Computed values

Crystal; Space group; Theory; Remark; Result
SrB₄S₇ (101); Pmn2₁; r²SCAN; may be polar; surface energy 0.5 J/m2
RuTh₂Si₃ (110); Imm2; r²SCAN; -; work function 3.6 eV
Al₂Mg₃Se₆ (112̄0); R3; r²SCAN; -; surface energy 0.5 J/m2
V₂ScO₄; I4₁/amd; r2SCAN+U; -; bulk modulus 185 GPa
ilmenite-type ZnGeO₃; -; r²SCAN; -; "density 6.26 g/cm³; energy above competing phases 16 meV/atom; cohesive energy 4.53 eV/atom"
Gd₄CaO₇; P1̄; a test of r2SCAN's magnetic order (no splitting calculated); not an altermagnet; mean altermagnetic splitting in HSE06 0.000 eV
Ag2SnTeS2; Cmc21; the RPA on the volume (on r2SCAN's orbitals); -; volume by the RPA 27.05 Å³ per atom
Al₂BeSiN₄; I4̄2m; r²SCAN; -; energy of formation -1.5 eV/atom